Computed values

bare β-Ga₂O₃ (010) surface, surface Ga atom (bonded to 4 O; 0.3 Å below the adsorbate-free surface's top heavy atom) beside intact adsorbed hexafluoroacetylacetone (enol), coverage 0.73 per nm² by PBEsol ΔSCF on r²SCAN+rVV10 geometries (remark: its lab check passed, but had no case like this; the surface is metastable, as it has a lower form; at best metastable, as a reacted form is lower; a bond of the surface opens) -> Ga 2p3/2 BE shift from the substrate signal 0.44 eV